Relaxed structures from a DFT study of HCOO adsorbed on Ru(0001) precovered with 3.1 Me-amd per nm²

They can include metastable forms and reference structures, such as a clean host or a free molecule. Learned potentials proposed many of the starting structures, and made any amorphous part.

A slab (C21H46N10O2Ru100), relaxed in rev-vdW-DF2 with the first 50 atoms held:
179
Lattice="13.5531 0 0 -6.7765 11.7373 0 0 0 25" pbc="T T F"
Ru 0 1.565 6
Ru 2.711 1.565 6
Ru 5.421 1.565 6
Ru 8.132 1.565 6
Ru 10.842 1.565 6
Ru -1.355 3.912 6
Ru 1.355 3.912 6
Ru 4.066 3.912 6
Ru 6.777 3.912 6
Ru 9.487 3.912 6
Ru -2.711 6.26 6
Ru 0 6.26 6
Ru 2.711 6.26 6
Ru 5.421 6.26 6
Ru 8.132 6.26 6
Ru -4.066 8.607 6
Ru -1.355 8.607 6
Ru 1.355 8.607 6
Ru 4.066 8.607 6
Ru 6.776 8.607 6
Ru -5.421 10.955 6
Ru -2.711 10.955 6
Ru 0 10.955 6
Ru 2.711 10.955 6
Ru 5.421 10.955 6
Ru 1.355 0.782 8.138
Ru 4.066 0.782 8.138
Ru 6.777 0.782 8.138
Ru 9.487 0.782 8.138
Ru 12.198 0.782 8.138
Ru 0 3.13 8.138
Ru 2.711 3.13 8.138
Ru 5.421 3.13 8.138
Ru 8.132 3.13 8.138
Ru 10.843 3.13 8.138
Ru -1.355 5.477 8.138
Ru 1.355 5.477 8.138
Ru 4.066 5.477 8.138
Ru 6.777 5.477 8.138
Ru 9.487 5.477 8.138
Ru -2.711 7.825 8.138
Ru 0 7.825 8.138
Ru 2.711 7.825 8.138
Ru 5.421 7.825 8.138
Ru 8.132 7.825 8.138
Ru -4.066 10.172 8.138
Ru -1.355 10.172 8.138
Ru 1.355 10.172 8.138
Ru 4.066 10.172 8.138
Ru 6.777 10.172 8.138
Ru -0.002 1.562 10.266
Ru 2.705 1.565 10.275
Ru 5.416 1.566 10.263
Ru 8.138 1.573 10.287
Ru 10.839 1.567 10.281
Ru -1.361 3.913 10.272
Ru 1.357 3.908 10.265
Ru 4.06 3.913 10.269
Ru 6.769 3.913 10.28
Ru 9.492 3.893 10.268
Ru -2.699 6.263 10.262
Ru 0.004 6.266 10.28
Ru 2.712 6.271 10.28
Ru 5.425 6.261 10.293
Ru 8.118 6.265 10.261
Ru -4.065 8.607 10.272
Ru -1.36 8.603 10.269
Ru 1.341 8.607 10.284
Ru 4.071 8.603 10.306
Ru 6.766 8.609 10.266
Ru -5.418 10.954 10.284
Ru -2.724 10.955 10.27
Ru -0.001 10.962 10.266
Ru 2.716 10.962 10.289
Ru 5.42 10.958 10.276
Ru 4.067 0.803 12.296
Ru 6.771 0.8 12.297
Ru 12.217 0.772 12.308
Ru 0.024 3.141 12.301
Ru 2.68 3.113 12.306
Ru -1.348 5.469 12.307
Ru 1.333 5.462 12.312
Ru 9.529 5.507 12.285
Ru -2.74 7.798 12.313
Ru 8.138 7.804 12.294
Ru 1.325 10.218 12.296
Ru 6.756 10.165 12.304
Ru 1.356 0.759 12.417
Ru 9.489 0.808 12.417
Ru 5.398 3.104 12.409
Ru 10.868 3.115 12.4
Ru 8.085 3.165 12.36
Ru 6.82 5.433 12.366
Ru 4.051 5.494 12.363
Ru -0.059 7.837 12.412
Ru 5.455 7.78 12.418
Ru 2.666 7.863 12.361
Ru -4.096 10.154 12.387
Ru -1.346 10.181 12.353
Ru 4.083 10.175 12.374
N 7.542 4.352 14.225
H 9.485 5.282 14.289
N 3.94 5.716 14.424
N -1.098 10.193 14.411
N 1.396 0.484 14.507
N 9.492 1.069 14.51
N 10.981 2.852 14.485
N 5.567 3.162 14.514
H 1.859 5.721 14.483
N 5.497 7.428 14.517
N -0.376 8.003 14.501
O 2.568 8.237 14.48
O 3.946 10.047 14.497
N -4.326 10.15 14.471
H 4.337 0.024 14.613
H -0.924 4.113 14.583
H -3.076 8.47 14.605
H 0.711 2.44 14.711
H 2.588 4.122 14.739
H 6.952 8.91 14.676
H 1.37 11.215 14.665
H 3.761 2.15 14.811
H -0.196 5.955 14.773
H 6.023 0.475 14.931
C 8.62 5.028 14.95
C 6.593 3.786 15.047
C 2.713 5.19 14.973
C 3.231 9.159 15.035
C 4.687 6.563 15.136
C -0.604 9.172 15.109
C -4.959 11.123 15.141
C -1.498 11.411 15.074
C 10.231 1.97 15.159
C -3.782 9.033 15.238
C 8.634 0.217 15.32
C 0.752 1.517 15.309
C -1.722 3.751 15.252
C 6.347 8.278 15.342
C 4.549 2.623 15.414
H 8.285 5.979 15.398
C -0.192 6.863 15.386
H -0.289 1.243 15.566
H -2.27 4.643 15.612
H -4.561 8.319 15.557
H 9.068 4.388 15.726
H 7.832 0.8 15.812
H 0.769 6.9 15.929
H 4.086 3.415 16.021
H 7.039 7.691 15.974
H 5.768 8.954 15.998
H 4.959 1.87 16.107
H -1.237 3.267 16.116
H 2.583 5.344 16.059
H -1.012 6.783 16.125
H 3.161 9.202 16.146
H -3.231 9.371 16.134
H 2.415 11.408 16.098
H 1.305 1.743 16.24
H -1.695 11.285 16.154
C 6.781 3.868 16.544
C 4.605 6.552 16.65
C -0.302 9.314 16.587
C -5.222 10.979 16.627
C 10.247 1.982 16.677
H 7.599 3.2 16.863
H 7.058 4.883 16.859
H 0.568 8.7 16.854
H -5.177 9.933 16.945
H -0.074 10.352 16.853
H -6.218 11.366 16.881
H 4.311 5.567 17.03
H 3.869 7.287 17.016
H 11.037 1.311 17.057
H 9.299 1.63 17.097
H 10.441 2.983 17.078
H 5.881 3.577 17.092
H 5.57 6.811 17.102
H -1.144 8.978 17.218
H -4.486 11.544 17.224

A slab (C21H46N10O2Ru100), relaxed in rev-vdW-DF2 with the first 50 atoms held:
179
Lattice="13.5531 0 0 -6.7765 11.7373 0 0 0 25" pbc="T T F"
Ru 0 1.565 6
Ru 2.711 1.565 6
Ru 5.421 1.565 6
Ru 8.132 1.565 6
Ru 10.842 1.565 6
Ru -1.355 3.912 6
Ru 1.355 3.912 6
Ru 4.066 3.912 6
Ru 6.777 3.912 6
Ru 9.487 3.912 6
Ru -2.711 6.26 6
Ru 0 6.26 6
Ru 2.711 6.26 6
Ru 5.421 6.26 6
Ru 8.132 6.26 6
Ru -4.066 8.607 6
Ru -1.355 8.607 6
Ru 1.355 8.607 6
Ru 4.066 8.607 6
Ru 6.776 8.607 6
Ru -5.421 10.955 6
Ru -2.711 10.955 6
Ru 0 10.955 6
Ru 2.711 10.955 6
Ru 5.421 10.955 6
Ru 1.355 0.782 8.138
Ru 4.066 0.782 8.138
Ru 6.777 0.782 8.138
Ru 9.487 0.782 8.138
Ru 12.198 0.782 8.138
Ru 0 3.13 8.138
Ru 2.711 3.13 8.138
Ru 5.421 3.13 8.138
Ru 8.132 3.13 8.138
Ru 10.843 3.13 8.138
Ru -1.355 5.477 8.138
Ru 1.355 5.477 8.138
Ru 4.066 5.477 8.138
Ru 6.777 5.477 8.138
Ru 9.487 5.477 8.138
Ru -2.711 7.825 8.138
Ru 0 7.825 8.138
Ru 2.711 7.825 8.138
Ru 5.421 7.825 8.138
Ru 8.132 7.825 8.138
Ru -4.066 10.172 8.138
Ru -1.355 10.172 8.138
Ru 1.355 10.172 8.138
Ru 4.066 10.172 8.138
Ru 6.777 10.172 8.138
Ru 5.427 1.55 10.258
Ru -0.003 1.559 10.262
Ru 2.713 1.572 10.268
Ru 8.139 1.553 10.266
Ru 10.842 1.562 10.282
Ru -1.357 3.899 10.277
Ru 1.358 3.908 10.277
Ru 4.054 3.918 10.268
Ru 6.778 3.924 10.264
Ru 9.514 3.907 10.27
Ru -2.726 6.254 10.267
Ru 0.016 6.263 10.27
Ru 2.718 6.253 10.279
Ru 5.429 6.26 10.295
Ru 8.141 6.257 10.263
Ru -4.053 8.61 10.264
Ru -1.36 8.607 10.273
Ru 1.346 8.602 10.287
Ru 4.065 8.605 10.305
Ru 6.775 8.611 10.272
Ru 2.719 10.948 10.286
Ru 5.412 10.95 10.283
Ru -5.425 10.95 10.264
Ru -2.717 10.969 10.276
Ru 0.003 10.954 10.258
Ru 6.772 0.783 12.292
Ru 12.209 0.756 12.316
Ru 0.025 3.13 12.307
Ru 5.473 3.129 12.278
Ru 8.12 3.088 12.271
Ru -1.337 5.434 12.285
Ru 1.354 5.438 12.319
Ru 6.86 5.474 12.347
Ru -2.665 7.823 12.349
Ru -4.076 10.182 12.301
Ru 1.315 10.18 12.304
Ru 6.779 10.182 12.306
Ru 1.359 0.765 12.404
Ru 4.053 0.84 12.352
Ru 9.476 0.788 12.405
Ru 2.731 3.106 12.374
Ru 10.886 3.078 12.42
Ru 4.086 5.474 12.365
Ru 9.456 5.463 12.361
Ru -0.061 7.841 12.355
Ru 2.657 7.814 12.37
Ru 5.456 7.812 12.367
Ru 8.187 7.844 12.358
Ru 4.034 10.128 12.435
Ru -1.362 10.187 12.396
N 3.537 2.09 14.2
N 8.122 5.427 14.233
N -1.493 7.718 14.231
H 5.542 2.838 14.281
H -1.166 5.619 14.283
H 8.16 3.3 14.356
H 1.151 6.305 14.442
N 8.366 7.721 14.431
N 2.475 7.93 14.446
N 1.585 0.891 14.485
N 9.372 1.059 14.492
N 11.094 2.611 14.494
O 4.33 5.629 14.482
O 5.506 7.573 14.502
N 3.758 9.863 14.521
N -1.478 10.011 14.489
H -4.648 9.726 14.642
H 1.101 11.34 14.603
H 5.488 0.314 14.736
H -0.578 3.528 14.679
H 6.97 11.158 14.8
H 4.904 11.57 14.785
C 4.633 2.731 14.931
C -1.584 6.437 14.92
C 2.52 1.648 15.009
C 8.05 4.191 15.011
C 4.933 6.589 15.043
C 8.185 6.561 15.013
C -1.566 8.822 15.041
C 3.092 8.888 15.143
C 8.336 0.373 15.246
C 10.177 1.885 15.157
H -2.623 6.165 15.173
C 1.688 6.944 15.171
C -1.437 3.247 15.317
H 4.378 3.734 15.296
C -5.075 8.909 15.253
C -1.573 11.184 15.341
C 0.64 0.242 15.366
C 4.566 10.711 15.372
H 7.08 4.073 15.529
H 7.53 1.066 15.557
H 7.481 9.23 15.598
H -0.177 0.914 15.673
H 8.866 4.128 15.747
H 5.453 10.159 15.738
H -2.611 11.343 15.689
H 4.993 2.101 15.766
H -1.803 4.164 15.813
H 2.308 6.264 15.783
H -0.952 6.385 15.826
H 0.921 7.414 15.81
H -1.059 2.578 16.109
H -4.423 8.76 16.13
H 1.948 11.608 16.15
H 4.971 6.549 16.155
H -0.903 11.126 16.218
H 4.019 11.085 16.254
H -5.654 11.567 16.271
C 2.48 2.062 16.46
C 8.036 6.461 16.514
C -1.738 8.664 16.534
H 2.782 3.114 16.558
C 10.063 2.017 16.665
C 3.09 8.845 16.659
H 7.344 5.658 16.794
H -2.342 7.783 16.783
H 1.471 1.956 16.873
H 7.652 7.397 16.933
H 9.028 1.878 16.998
H 10.396 3.004 17.007
H 9.001 6.239 17.003
H 2.631 7.933 17.047
H -0.76 8.543 17.033
H 4.12 8.896 17.043
H -2.225 9.541 16.974
H 3.168 1.465 17.082
H 2.545 9.705 17.084
H 10.681 1.266 17.186

A slab (C21H46N10O2Ru100), relaxed in rev-vdW-DF2 with the first 50 atoms held:
179
Lattice="13.5531 0 0 -6.7765 11.7373 0 0 0 25" pbc="T T F"
Ru 0 1.565 6
Ru 2.711 1.565 6
Ru 5.421 1.565 6
Ru 8.132 1.565 6
Ru 10.842 1.565 6
Ru -1.355 3.912 6
Ru 1.355 3.912 6
Ru 4.066 3.912 6
Ru 6.777 3.912 6
Ru 9.487 3.912 6
Ru -2.711 6.26 6
Ru 0 6.26 6
Ru 2.711 6.26 6
Ru 5.421 6.26 6
Ru 8.132 6.26 6
Ru -4.066 8.607 6
Ru -1.355 8.607 6
Ru 1.355 8.607 6
Ru 4.066 8.607 6
Ru 6.776 8.607 6
Ru -5.421 10.955 6
Ru -2.711 10.955 6
Ru 0 10.955 6
Ru 2.711 10.955 6
Ru 5.421 10.955 6
Ru 1.355 0.782 8.138
Ru 4.066 0.782 8.138
Ru 6.777 0.782 8.138
Ru 9.487 0.782 8.138
Ru 12.198 0.782 8.138
Ru 0 3.13 8.138
Ru 2.711 3.13 8.138
Ru 5.421 3.13 8.138
Ru 8.132 3.13 8.138
Ru 10.843 3.13 8.138
Ru -1.355 5.477 8.138
Ru 1.355 5.477 8.138
Ru 4.066 5.477 8.138
Ru 6.777 5.477 8.138
Ru 9.487 5.477 8.138
Ru -2.711 7.825 8.138
Ru 0 7.825 8.138
Ru 2.711 7.825 8.138
Ru 5.421 7.825 8.138
Ru 8.132 7.825 8.138
Ru -4.066 10.172 8.138
Ru -1.355 10.172 8.138
Ru 1.355 10.172 8.138
Ru 4.066 10.172 8.138
Ru 6.777 10.172 8.138
Ru -0.009 1.564 10.264
Ru 2.707 1.566 10.271
Ru 5.423 1.568 10.266
Ru 8.132 1.565 10.296
Ru 10.839 1.565 10.294
Ru -1.349 3.911 10.257
Ru 1.361 3.911 10.278
Ru 4.057 3.912 10.28
Ru 6.773 3.901 10.269
Ru 9.489 3.909 10.264
Ru 2.705 6.246 10.286
Ru -2.721 6.268 10.272
Ru 0.004 6.263 10.271
Ru 5.411 6.267 10.285
Ru 8.135 6.282 10.264
Ru -4.069 8.605 10.27
Ru -1.359 8.619 10.285
Ru 1.348 8.607 10.267
Ru 4.062 8.609 10.27
Ru 6.771 8.604 10.281
Ru -2.709 10.942 10.288
Ru -5.425 10.959 10.264
Ru -0.004 10.96 10.283
Ru 2.71 10.962 10.274
Ru 5.416 10.964 10.284
Ru 1.359 0.756 12.309
Ru 4.056 0.784 12.312
Ru 6.749 0.828 12.33
Ru -0.008 3.117 12.297
Ru 5.435 3.095 12.309
Ru -1.34 5.483 12.287
Ru 6.767 5.482 12.276
Ru 9.451 5.453 12.33
Ru 0.019 7.8 12.302
Ru 2.683 7.827 12.29
Ru 4.074 10.149 12.303
Ru -4.068 10.2 12.317
Ru 6.765 10.194 12.306
Ru 9.494 0.789 12.395
Ru 12.182 0.775 12.423
Ru 2.703 3.109 12.384
Ru 8.149 3.172 12.364
Ru 10.877 3.196 12.37
Ru 1.347 5.449 12.425
Ru 4.093 5.479 12.362
Ru -2.732 7.808 12.397
Ru 5.391 7.827 12.367
Ru 8.15 7.887 12.387
Ru 1.359 10.15 12.373
Ru -1.316 10.19 12.426
N 8.721 4.378 14.208
H 6.666 4.939 14.239
N 10.904 3.635 14.437
N 8.417 8.398 14.418
N 1.272 9.902 14.441
N 11.927 0.644 14.521
N 9.61 0.859 14.477
H 3.821 1.489 14.533
N 2.542 3.139 14.459
N 1.48 5.212 14.518
O 4.307 5.565 14.516
H -1.253 6.43 14.532
N -2.988 7.562 14.471
O 5.213 7.643 14.498
H 6.678 9.586 14.471
N -1.008 10.304 14.526
H 7.513 0.801 14.594
H -0.652 3.042 14.602
H 3.352 10.101 14.639
H 0.412 0.221 14.662
H 0.924 7.21 14.723
H -3.003 10.897 14.708
C 7.559 4.923 14.914
H 2.756 8.464 14.923
C 9.814 4.117 14.999
C 1.998 4.146 15.144
C 4.768 6.605 15.064
C -4.064 7.99 15.119
C 2.518 9.529 15.087
C 0.142 10.003 15.146
C 10.754 0.761 15.16
C 8.379 1.071 15.224
C 3.204 2.089 15.222
C -1.422 3.535 15.219
C -1.865 7.041 15.219
C 7.459 9.204 15.158
C 13.123 0.452 15.334
H 7.726 5.943 15.297
C 1.213 6.365 15.364
C -2.147 10.667 15.362
H 8.242 2.133 15.496
H -1.035 4.528 15.494
H -1.214 7.851 15.584
H -5.599 10.069 15.627
H 2.492 1.397 15.713
H 7.215 4.261 15.732
H -0.148 1.357 15.904
H 2.107 6.659 15.943
H 6.91 8.634 15.929
H 3.894 2.502 15.982
H -2.453 9.853 16.036
H 6.239 11.355 16.047
H -1.936 11.562 15.978
H 8.322 0.464 16.141
H -1.546 2.94 16.137
H 0.394 6.196 16.088
H -2.154 6.404 16.071
H 4.788 6.608 16.178
H 2.531 9.722 16.173
C 9.723 4.39 16.48
C -4.127 8.062 16.632
C 0.178 9.783 16.649
C 10.71 0.762 16.677
C 1.986 4.086 16.657
H 9.362 5.408 16.673
H 0.742 8.873 16.894
H 1.918 3.052 17.013
H 8.997 3.707 16.95
H 10.685 4.261 16.985
H 8.556 7.505 17.017
H -4.263 9.103 16.962
H 11.687 0.965 17.124
H 10.005 1.515 17.051
H 2.914 4.52 17.069
H 1.143 4.644 17.08
H -3.224 7.677 17.114
H -0.825 9.678 17.073
H 3.596 11.519 17.057
H 0.667 10.622 17.171

A slab (C21H46N10O2Ru100), relaxed in rev-vdW-DF2 with the first 50 atoms held:
179
Lattice="13.5531 0 0 -6.7765 11.7373 0 0 0 25" pbc="T T F"
Ru 0 1.565 6
Ru 2.711 1.565 6
Ru 5.421 1.565 6
Ru 8.132 1.565 6
Ru 10.842 1.565 6
Ru -1.355 3.912 6
Ru 1.355 3.912 6
Ru 4.066 3.912 6
Ru 6.777 3.912 6
Ru 9.487 3.912 6
Ru -2.711 6.26 6
Ru 0 6.26 6
Ru 2.711 6.26 6
Ru 5.421 6.26 6
Ru 8.132 6.26 6
Ru -4.066 8.607 6
Ru -1.355 8.607 6
Ru 1.355 8.607 6
Ru 4.066 8.607 6
Ru 6.776 8.607 6
Ru -5.421 10.955 6
Ru -2.711 10.955 6
Ru 0 10.955 6
Ru 2.711 10.955 6
Ru 5.421 10.955 6
Ru 1.355 0.782 8.138
Ru 4.066 0.782 8.138
Ru 6.777 0.782 8.138
Ru 9.487 0.782 8.138
Ru 12.198 0.782 8.138
Ru 0 3.13 8.138
Ru 2.711 3.13 8.138
Ru 5.421 3.13 8.138
Ru 8.132 3.13 8.138
Ru 10.843 3.13 8.138
Ru -1.355 5.477 8.138
Ru 1.355 5.477 8.138
Ru 4.066 5.477 8.138
Ru 6.777 5.477 8.138
Ru 9.487 5.477 8.138
Ru -2.711 7.825 8.138
Ru 0 7.825 8.138
Ru 2.711 7.825 8.138
Ru 5.421 7.825 8.138
Ru 8.132 7.825 8.138
Ru -4.066 10.172 8.138
Ru -1.355 10.172 8.138
Ru 1.355 10.172 8.138
Ru 4.066 10.172 8.138
Ru 6.777 10.172 8.138
Ru -0.007 1.563 10.293
Ru 2.689 1.563 10.27
Ru 5.437 1.57 10.259
Ru 8.128 1.578 10.274
Ru 10.844 1.556 10.266
Ru -1.348 3.931 10.267
Ru 1.342 3.927 10.277
Ru 4.072 3.909 10.281
Ru 6.77 3.917 10.261
Ru 9.476 3.92 10.256
Ru 2.706 6.248 10.28
Ru -2.712 6.27 10.275
Ru 0.005 6.252 10.278
Ru 5.421 6.255 10.267
Ru 8.133 6.263 10.279
Ru -4.063 8.612 10.303
Ru -1.368 8.624 10.286
Ru 1.366 8.608 10.263
Ru 4.068 8.598 10.251
Ru 6.776 8.614 10.284
Ru -5.428 10.957 10.303
Ru -2.718 10.951 10.283
Ru 0.002 10.954 10.25
Ru 2.703 10.966 10.253
Ru 5.422 10.965 10.278
Ru 4.073 0.836 12.299
Ru -0.011 3.14 12.316
Ru 2.646 3.125 12.295
Ru 8.127 3.141 12.302
Ru 10.839 3.155 12.286
Ru 6.761 5.446 12.307
Ru 2.702 7.83 12.296
Ru 5.401 7.809 12.279
Ru 0.049 7.859 12.299
Ru 1.384 10.145 12.291
Ru 1.34 0.781 12.405
Ru 6.855 0.77 12.445
Ru 9.527 0.821 12.363
Ru 12.13 0.813 12.361
Ru 5.402 3.085 12.398
Ru -1.379 5.518 12.367
Ru 1.387 5.462 12.441
Ru 4.068 5.485 12.389
Ru 9.487 5.464 12.388
Ru -2.663 7.8 12.362
Ru 8.108 7.819 12.357
Ru 4.031 10.148 12.361
Ru 6.745 10.131 12.365
Ru -4.041 10.216 12.4
Ru -1.315 10.244 12.369
N 4.803 1.765 14.032
N 10.713 0.84 14.247
N -1.891 6.694 14.229
N -0.586 11.487 14.174
H 11.08 2.942 14.35
H 0.13 7.409 14.293
C 6.036 1.135 14.391
N 1.28 0.54 14.483
N 1.708 5.178 14.529
N 9.668 5.535 14.472
N 3.989 5.628 14.483
H 6.009 6.161 14.498
O 7.923 7.894 14.497
H -2.331 9.31 14.539
O 6.63 9.764 14.492
N 3.834 10.272 14.45
N -3.984 10.529 14.477
H -0.202 1.991 14.637
H 3.879 8.197 14.63
H 0.602 9.815 14.639
H 7.984 4.343 14.708
H -0.252 4.458 14.73
H 3.01 2.581 14.758
C -0.779 7.329 14.945
C 10.701 2.106 14.987
C -2.89 6.185 15.03
C 7.239 8.806 15.044
C 3.809 11.45 15.03
C 0.333 10.791 15.083
C -4.774 11.369 15.141
C 3.977 2.224 15.151
C 2.873 5.38 15.169
C 5.226 5.86 15.216
C -3.06 9.719 15.249
C 0.249 1.204 15.256
H 9.693 2.387 15.325
C 0.659 4.561 15.338
C 8.635 4.977 15.33
H -1.021 8.329 15.326
C 3.709 9.076 15.271
H 1.264 11.346 15.264
H 13.008 0.487 15.529
H 7.854 1.584 15.488
C 6.779 1.786 15.539
H 6.641 2.872 15.483
H 4.458 3.048 15.704
H 0.965 3.561 15.675
H 5.584 4.95 15.733
H -3.564 8.869 15.741
H 2.694 8.974 15.702
H 8.014 5.777 15.768
H -0.421 6.721 15.786
H 3.78 1.394 15.852
H 11.385 2.096 15.856
H 5.145 6.676 15.959
H -2.505 10.308 16.003
H 9.054 4.359 16.145
H 4.448 9.059 16.09
H -0.165 10.607 16.056
H 0.636 1.665 16.183
H 0.409 5.139 16.246
H 7.152 8.745 16.153
H 6.404 1.432 16.519
C -2.842 6.349 16.531
C 3.628 11.581 16.526
C -4.918 11.268 16.648
C 2.893 5.295 16.682
H 9.797 0.72 16.788
H -2.218 7.193 16.84
H 9.7 6.508 16.93
H 3.141 10.695 16.946
H -5.978 11.122 16.906
H 2.606 4.288 17.022
H -2.438 5.439 17.009
H 4.603 11.696 17.031
H 3.877 5.519 17.1
H 2.168 5.999 17.12
H -4.352 10.431 17.065
H 2.188 0.452 17.154
